## Al(hexafluoroacetylacetonate)* → Al* + hexafluoroacetylacetonate* on Cu(111), hfac: hexafluoroacetylacetonate
optB88-vdW//rev-vdW-DF2 results
remark: this method puts whole depositions too far uphill
reaction energy for separately adsorbed reactants and products: 2.09 eV

## amorphous Si2N2O with 1.7 NH2, 3.4 OH and 3.4 NH per nm², etch step (*NH)(*O)SiF2 + HCl(g) → (*NH)SiClF2 + *OH (HCl breaking the Si-O back bond; once the site has reacted with 1 HF), at the Si that starts bonded to F at 1.58, F at 1.60, O at 1.62 and N at 1.68 Å, whose 1.62 Å bond breaks, 1.18 nm² cell
HSE06-D3(BJ)//r2SCAN+rVV10 results
remark: not checked against measurements; one patch of a glass that a learned potential made; one site of one small amorphous model; the surface is metastable, as it has a lower form
reaction energy at the most favourable site found (product relative to separated reactants): -0.26 eV

## HCO* dissociation to CH* + O* on the HfN(100) surface exposing both Hf and N
rev-vdW-DF2 results
remark: not checked against measurements
reaction energy for separately adsorbed reactants and products: 0.03 eV

## conversion of surface-bound cyclo[CH(O)CHCH₂CH₂CHCH] to cyclo[CH(O)CHCHCH₂CHCH] by O adatoms, with OH* as co-product, on Rh(100)
optB88-vdW//rev-vdW-DF2 results
remark: not checked against measurements
reaction energy for separately adsorbed reactants and products: -0.51 eV

## dimerized Ge(100)-(2×1) with one terminal Ge-H bond per dimer atom, etch step (*Ge)2GeI2 → the surface without it + GeI2(g) (GeI2 leaving; once the site has reacted with 1 HI), computational cell spanning 1.28 nm² in the surface plane
RPBE//r2SCAN+rVV10 results
remark: not checked against measurements
ΔE to the adsorbed products, before desorption: 0.69 eV

## splitting of surface-bound NO into adsorbed nitrogen and oxygen atoms on Si/Ti-terminated Ti₅Si₃(0001)
RPBE//rev-vdW-DF2 results
remark: not checked against measurements; the program warned about an electronic state; an adsorbed atom has sunk below the surface
reaction energy for separately adsorbed reactants and products: -5.67 eV

## HfSi(210) surface reaction SiIOCH₃* → SiOCH₃* + I* (Si-terminated slab, cell edges b < c < a)
RPBE//rev-vdW-DF2 results
remark: not checked against measurements
reaction energy for separately adsorbed reactants and products: -0.16 eV

## hydroxylated α-Al2O3(1-102), with 4.1 terminal OH and 4.1 bridging OH per nm², etch step *Al + *OH + HF(g) → *Al-F + H2O(g) (HF turning OH into H2O), 1.22 nm² cell
r2SCAN+rVV10 results
remark: not checked against measurements
energy of the separated products relative to the separated reactants: -0.27 eV
ΔE_rxn (separated reactants → separated products, best site found): -0.56 eV
ΔE_rxn from isolated reactants to adsorbed products (before desorption): -2.12 eV

## elementary step Al(CH₃)₃Cl(ads) + Cu(ads) → Al(CH₃)₂Cl(ads) + Cu(CH₃)(ads) on η2-CuAl(001) (Al/Cu termination, axes b < c < a)
r2SCAN+rVV10//rev-vdW-DF2 results
remark: this method puts whole depositions too far uphill
reaction energy for separately adsorbed reactants and products: -1.06 eV

## a-SiO₂ with 1.4 free OH/nm², ligand transfer O* + PF5 → O-PF4* + F*, which hands F to a top Si atom (originally bonded to 4 O), simulation cell with a 1.45 nm² cross-section parallel to the surface
RPBE//r2SCAN+rVV10 results
remark: not checked against measurements; one patch of a glass that a learned potential made; other bonds change too; the site is in a strained three-membered ring; the surface is metastable, as it has a lower form
energy of the product relative to the separated reactants: -0.91 eV

## otherwise Cl-passivated Ge(001)-2×1 surface, reaction I* + H* → HI(g) (recombinative desorption) at the two atoms of one dimer (Ge-I and Sn-H), cell cross-section 2.56 nm² parallel to the surface
rev-vdW-DF2//r2SCAN+rVV10 results
remark: not checked against measurements
reaction energy ΔE_r to the isolated products: 1.38 eV
ΔE_rxn (adsorbed products, before desorption): 0.66 eV
desorption energy of the gaseous product: 0.72 eV

## a-Ta₂O₅ with 4.7 OH/nm², reaction O-H* + O-Zr(C5H5)(NMe2)2* → (O)2Zr(C5H5)(NMe2)* + HNMe2 (later ligand exchange; following O-H* + ZrCp(NMe2)3 → O-Zr(C5H5)(NMe2)2* + HNMe2; the grafted Zr is bonded to one O of the surface; one surface proton has also moved), cell cross-section 1.27 nm² parallel to the surface
ωB97M-V//r2SCAN+rVV10 results
remark: not checked against measurements; one patch of a glass that a learned potential made; the starting surface has a lower form
reaction energy ΔE_r to the isolated products: -0.22 eV
reaction energy to separated products at the most favorable site found: -0.54 eV
ΔE_rxn (adsorbed products, before desorption): -1.22 eV
desorption energy of the gaseous product: 1.00 eV

## the reaction Ti(CH3)Cp2* → TiCp2* + CH3* on Si/Ti-terminated C54-TiSi2(131) (axes a < b < c)
rev-vdW-DF2 results
remark: this method puts whole depositions too far uphill; an adsorbate's ring lies on the surface, and has nearly left its metal
reaction energy for separately adsorbed reactants and products: -0.69 eV

## hydroxylated rutile SnO2(110), with 4.7 terminal OH and 4.7 bridging OH per nm², reaction O-H* + O-SnMe3* → (O)2SnMe2* + CH4 (later ligand exchange; following O-H* + SnMe4 → O-SnMe3* + CH4; the grafted Sn is bonded to one O of the surface), 1.29 nm² cell
r2SCAN+rVV10 results
remark: not checked against measurements; sensitive to the slab's thickness
reaction energy ΔE_r to the isolated products: -0.20 eV
ΔE_rxn (adsorbed products, before desorption): -0.36 eV
desorption energy of the gaseous product: 0.16 eV

## reaction Pt(Cp)* → Pt(cyclo[CCHCHCHCH])* + H* on Pt(111)
optB88-vdW//rev-vdW-DF2 results
remark: this method puts whole depositions too far uphill; an adsorbate's ring lies on the surface, and has nearly left its metal
reaction energy for separately adsorbed reactants and products: 0.34 eV

## the reaction SiH3CH3* → CH3* + SiH3* on Si-terminated Mo3Si(110) precovered with 8.9 Cl per nm², 1.35 nm² cell
RPBE//rev-vdW-DF2 results
remark: not checked against measurements; the layer rearranges into a higher form than its reference, and a lower one may exist
reaction energy for separately adsorbed reactants and products: 3.12 eV

## dissociation of adsorbed SiH₂I₂ into adsorbed SiH₂I and I on the Cl-covered, Si-terminated TaSi₂(101̄2) surface (9.2 Cl nm⁻²), 1.53 nm² of surface per periodic cell
rev-vdW-DF2 results
remark: not checked against measurements; the surface itself rearranges; the layer rearranges into a lower form than its reference; it may split as it lands; the layer rearranges into a higher form than its reference, and a lower one may exist; the layer has a lower arrangement that the search missed; may include a further rebuilding of the surface; the layer is metastable
reaction energy for separately adsorbed reactants and products: 1.09 eV

## a-Si₃N₄ surface at coverages of 4.3 nm⁻² for NH₂ and 4.3 nm⁻² for NH, etch step (*N)2(*NH)SiF + HF(g) → (*N)(*NH)SiF2 + *NH (HF breaking the Si-N back bond (to *N), with a neighbouring group of the surface as the proton's relay), fourfold-coordinated Si, initially 1.61 Å from F and 1.70/1.78/1.82 Å from its N neighbors, 1.82 Å bond dissociates, 1.16 nm² simulation cell
rev-vdW-DF2//r2SCAN+rVV10 results
remark: not checked against measurements; its edge-sharing tetrahedra may be unusually reactive; one patch of a glass that a learned potential made; one site of one small amorphous model; the surface is metastable, as it has a lower form
energy change on forming the product from the separated reactants: -1.85 eV

## amorphous GeS2, reaction Ge-S + HCl → Ge-Cl + H-S of one molecule with one Ge-S bond, at one 2.14 Å bond picked for a low product, with the attacked Ge bonded to 3 S, and the leaving S to 2 Ge at an angle of 104° to the bond
r2SCAN on r2SCAN+rVV10 geometries results
remark: the same calculation in r2SCAN+rVV10 missed its lab check on reaction energies; a learned potential made the glass; the molecule splits at another bond first; the attacked bond doesn't fully break
ΔE_r with respect to the isolated gas molecule and the empty glass host (exothermic if < 0): -0.62 eV

## Al(CH₃)₂ClI* + Cu* → Al(CH₃)ClI* + Cu(CH₃)* on θ-CuAl₂(101) with mixed Al/Cu termination
RPBE//rev-vdW-DF2 results
remark: this method puts whole depositions too far uphill
reaction energy for separately adsorbed reactants and products: 0.10 eV

## otherwise uncovered Si₀.₅Ge₀.₅(001)-2×1, commensurate with the silicon lattice at −2.0% strain, reaction GaCH3* → Ga* + CH3* (decomposition of an adsorbed fragment; the group's CH3 moves to a surface Ge atom that is two bonds from its site) bridging the two atoms of one dimer (Si and Si), cell cross-section 2.36 nm² parallel to the surface
HSE06-D3(BJ)//r2SCAN+rVV10 results
remark: not checked against measurements; one random arrangement of the alloy; the initial surface has a lower form; the surface rearranged as it relaxed
reaction energy (negative = exothermic): -0.87 eV
reaction energy to the product, at the best site found: -1.16 eV

## the reaction CH3OH* → CH2OH* + H* on Ru(0001) precovered with 1.3 cod per nm², 1.59 nm² cell, cod: 1,5-cyclooctadiene
optB88-vdW//rev-vdW-DF2 results
remark: not checked against measurements
reaction energy for separately adsorbed reactants and products: -0.05 eV

## surface reaction CH₃CHCHN(CH₃)CH₃(a) → N(CH₃)₂(a) + CH₃CHCH(a) on NiSi(010) terminated by both Ni and Si atoms (cell with b < a < c)
r2SCAN+rVV10//rev-vdW-DF2 results
remark: not checked against measurements
reaction energy for separately adsorbed reactants and products: -0.62 eV

## *CHNH → *CH + *NH on the Al-terminated (101̄1) facet of Ni₂Al₃
RPBE//rev-vdW-DF2 results
remark: not checked against measurements
reaction energy for separately adsorbed reactants and products: -1.32 eV